First-principles data

Q: What does DFT (r2SCAN) give for ScReC<sub>2</sub> (P6<sub>3</sub>/mmc, no. 194)?
A: The formation energy is -0.45 eV per atom.

Q: What does DFT (r2SCAN) give for ordered Mg<sub>0.25</sub>Zn<sub>0.75</sub>Rh (P4/mmm, no. 123)?
A: The formation energy is -0.45 eV per atom.

Task: estimate the DFT (r2SCAN) result for LaMnO(BO<sub>3</sub>) (Pnma, no. 62).
Answer: formation energy -2.86 eV per atom

Q: What does DFT (r2SCAN) give for CaCrP (Pnma)?
A: The formation energy is -0.84 eV per atom.